| compound | space group | theory | states at the Fermi level [per eV per atom] |
|---|---|---|---|
| Ca3Pd2Ge7 | Cmmm | r²SCAN | 0.43 |
| Pd-Au-Bi compound Pd2AuBi2 | C2/m, monoclinic | r²SCAN | 0.44 |
| Ti3NiC | Cmcm | r²SCAN | 0.66 |
| Y6RhS5 (yttrium rhodium sulfide) | C2/m, monoclinic | r²SCAN | 0.54 |